Calculated properties

Within HSE06, a complex of a Sc dopant on an Al site and a Be dopant on an Al site in 2H-aluminum nitride (charge 0, spin 1/2, about C1 symmetry, nucleus: Al with 4 N at 1.87 to 1.90 Å, 1.88 Å from the atom with the most spin, the lower in isotropic coupling's size of 2 such) is found to have a ²⁷Al CQ of 5.02 MHz, a nuclear quadrupole coupling asymmetry η of 0.23, a net unpaired spin inside the atomic Voronoi polyhedron of -0.001 electrons, a PAW-sphere s spin population of the atom of -0.003 electrons, a p-orbital spin population in the atom's PAW sphere of -0.005 electrons and a d-orbital spin population in the atom's PAW sphere of 0.004 electrons.

Within r2SCAN on HSE06 geometries, a Rh dopant on an Al site in sapphire (aluminum oxide) (charge -2, spin 1, about C3 symmetry, nucleus: Al with 6 O at 1.78 to 2.00 Å, 3.59 Å from the atom with the most spin, mean of 3 alike) is found to have a ²⁷Al CQ of -6.27 MHz and a net unpaired spin inside the atomic Voronoi polyhedron of 0.002 electrons.

Al on Ge's site next to F on O's site in alpha-quartz GeO2 [P3121] (charge -1, spin 1/2, about C1 symmetry, nucleus: Al with 3 O at 1.72 to 1.74 Å and 1 F at 1.73 Å, part of the defect, 3.28 Å from the atom with the most spin) was studied in r2SCAN on HSE06 geometries (remark: this charge is never the stable one), where its ²⁷Al CQ equals 6.14 MHz and its net unpaired spin inside the atomic Voronoi polyhedron equals 0.002 electrons.

A complex of an Al dopant on a Zr site and an Al dopant on a Hf site in ordered Hf0.5Zr0.5O2 [Pc, #7] (polar orthorhombic phase, Hf and Zr in alternate (001) planes, charge -1, spin 1/2, about C1 symmetry, nucleus: Al with 6 O at 1.85 to 1.99 Å, part of the defect, 1.99 Å from the atom with the most spin) was studied in DD-PBE0 on HSE06 geometries (remark: this charge is never the stable one), where its ²⁷Al CQ equals -5.79 MHz and its net unpaired spin inside the atomic Voronoi polyhedron equals -0.008 electrons.

A complex of a Be dopant on a Ga site and an Al dopant on a Ga site in beta-gallium(III) oxide (charge 0, spin 1/2, on the Ga site with 4 O at a mean 1.84 Å and the Ga site with 6 O at a mean 2.00 Å, about C1 symmetry, nucleus: Al with 6 O at 1.88 to 2.00 Å, part of the defect, 4.68 Å from the atom with the most spin) was studied in r2SCAN on HSE06 geometries, where its ²⁷Al CQ equals 2.17 MHz and its net unpaired spin inside the atomic Voronoi polyhedron equals 0.000 electrons.

Within PBEsol on HSE06 geometries, Al on Si's site next to Al on Si's site in 4H-SiC [P63mc] (4H polytype, charge 0, spin 1, on the quasi-cubic site of Si and the quasi-cubic site of Si, about Cs symmetry, nucleus: Al with 4 C at 1.96 to 2.00 Å, part of the defect, 1.99 Å from the atom with the most spin, mean of 2 alike) (remark: the ground state is unsure; probably depends on the cell's size) is found to have a ²⁷Al CQ of 3.47 MHz and a net unpaired spin inside the atomic Voronoi polyhedron of 0.025 electrons.

Within DD-PBE0 on HSE06 geometries, Al on Ga's site next to B on Ga's site in wurtzite GaN [P63mc] (charge +1, spin 1/2, about Cs symmetry, nucleus: Al with 4 N at 1.88 to 1.89 Å, part of the defect, 1.89 Å from the atom with the most spin) is found to have a ²⁷Al CQ of 4.14 MHz and a net unpaired spin inside the atomic Voronoi polyhedron of 0.000 electrons.